Calculated properties

underdense amorphous InGaZnO4 of density 5.53 g/cm³, Ga atom (bonded to 4 O at 1.84 to 1.86 Å), no defects, quench #4 / r2SCAN meta-GGA (remark: such values missed their lab check; a learned potential made the glass) / quadrupole interaction constant C_Q of the ⁷¹Ga nucleus 7.8 MHz / ηQ 0.67